Simulation summary

Q: What does HSE06 give for MgCuPd2 in P4/mmm (on the lattice of MgPtPd2)?
A: The density of states N(E) averaged over approximately EF ± 0.2 eV is 0.288 states/eV per atom and the mean Fermi velocity ⟨vF⟩ is 8.792 10⁵ m/s.

Q: What does PBEsol give for FeCuN in P4/nmm (remark: without LO-TO splitting)?
A: The highest Γ-point phonon frequency is 501 cm⁻¹.

Task: estimate the r²SCAN result for trigonal Mg₄CdZnO₆ in P-3m1, #164 (-1.6% strain applied along the [0001] axis).
Answer: ⟨ε⊥⟩ 0.367 %

Task: estimate the PBEsol result for orthorhombic Cu₂SiS₃ in Cmc2₁, #36 ((001)-plane biaxial strain: -1%) (remark: without LO-TO splitting).
Answer: highest Γ-point phonon frequency 552 cm⁻¹